DFT results

According to DFT-r2SCAN, LiNbO3 (lithium niobate) (#161) (LiNbO3-type structure, in shear on (0001) along [1-100], other stresses relaxed) has an ε_⊥ (normal to the slip plane) at shear strain γ = 15% of 1.8 %, an ε_⊥ (normal to the slip plane) at shear strain γ = 15.8% of 2.0 %, an ε_⊥ (normal to the slip plane) at shear strain γ = 16.6% of 2.3 % and an ε_⊥ (normal to the slip plane) at shear strain γ = 17.5% of 2.5 %.
At the DFT-r2SCAN level, an ordered alloy with B substituting for 1 of 6 Al atoms in AlN (aluminum nitride) (#186) (wurtzite structure, neutral Al5BN6 cell of symmetry P31m, in shear on (10-10) along [-12-10], other stresses relaxed) shows an ε_⊥ (normal to the slip plane) at shear strain γ = 1.4% of 0.0 %, an ε_⊥ (normal to the slip plane) at shear strain γ = 3.5% of 0.1 %, an ε_⊥ (normal to the slip plane) at shear strain γ = 7% of 0.5 %, an ε_⊥ (normal to the slip plane) at shear strain γ = 10.5% of 1.0 %, an ε_⊥ (normal to the slip plane) at shear strain γ = 14% of 1.6 % and an ε_⊥ (normal to the slip plane) at shear strain γ = 17.5% of 2.4 %.
According to DFT-r2SCAN, C (carbon) (#227) (in biaxial tension in (100), equal strains in the plane, free along its normal) has a perpendicular strain ε_⊥ at an in-plane biaxial strain of 0.8% of -0.2 %, a perpendicular strain ε_⊥ at an in-plane biaxial strain of 2% of -0.4 %, a perpendicular strain ε_⊥ at an in-plane biaxial strain of 4% of -0.8 %, a perpendicular strain ε_⊥ at an in-plane biaxial strain of 6% of -1.2 %, a perpendicular strain ε_⊥ at an in-plane biaxial strain of 8% of -1.6 % and a perpendicular strain ε_⊥ at an in-plane biaxial strain of 10% of -2.0 %.
At the DFT-r2SCAN level, Ge (germanium) (#227) (in shear on (111) along [11-2], other stresses relaxed) shows an ε_⊥ (normal to the slip plane) at shear strain γ = 1.4% of 0.0 %, an ε_⊥ (normal to the slip plane) at shear strain γ = 3.5% of 0.0 %, an ε_⊥ (normal to the slip plane) at shear strain γ = 7% of 0.1 %, an ε_⊥ (normal to the slip plane) at shear strain γ = 10.5% of 0.3 %, an ε_⊥ (normal to the slip plane) at shear strain γ = 14% of 0.3 % and an ε_⊥ (normal to the slip plane) at shear strain γ = 17.5% of 0.4 %.
According to DFT-r2SCAN, an ordered alloy with C on 1 of 8 In sites in InP (F-43m) (neutral In7CP8 cell of symmetry F-43m, in shear on (111) along [11-2], other stresses relaxed) has an ε_⊥ (normal to the slip plane) at shear strain γ = 1.4% of 0.0 %, an ε_⊥ (normal to the slip plane) at shear strain γ = 3.5% of 0.0 %, an ε_⊥ (normal to the slip plane) at shear strain γ = 7% of 0.0 %, an ε_⊥ (normal to the slip plane) at shear strain γ = 10.5% of 0.0 %, an ε_⊥ (normal to the slip plane) at shear strain γ = 14% of -0.1 % and an ε_⊥ (normal to the slip plane) at shear strain γ = 17.5% of -0.3 %.
According to DFT-r2SCAN, an ordered alloy with C on 1 of 16 Si sites in Si (Fd-3m) (neutral Si15C cell of symmetry F-43m, in shear on (111) along [11-2], other stresses relaxed) has an ε_⊥ (normal to the slip plane) at shear strain γ = 21% of 0.0 %, an ε_⊥ (normal to the slip plane) at shear strain γ = 24.5% of -0.1 %, an ε_⊥ (normal to the slip plane) at shear strain γ = 28% of -0.4 %, an ε_⊥ (normal to the slip plane) at shear strain γ = 31.5% of -0.7 % and an ε_⊥ (normal to the slip plane) at shear strain γ = 35% of -1.1 %.
According to DFT-r2SCAN, SrTiO3 (strontium titanate) (#221) (cubic perovskite structure, in shear on (110) along [001], other stresses relaxed) (remark: in r2SCAN the structure is unstable, or nearly so, even before it's strained) has an ε_⊥ (normal to the slip plane) at shear strain γ = 21% of 1.9 %, an ε_⊥ (normal to the slip plane) at shear strain γ = 24.5% of 2.7 %, an ε_⊥ (normal to the slip plane) at shear strain γ = 28% of 3.7 %, an ε_⊥ (normal to the slip plane) at shear strain γ = 31.5% of 4.8 %, an ε_⊥ (normal to the slip plane) at shear strain γ = 35% of 6.2 % and an ε_⊥ (normal to the slip plane) at shear strain γ = 38.5% of 7.6 %.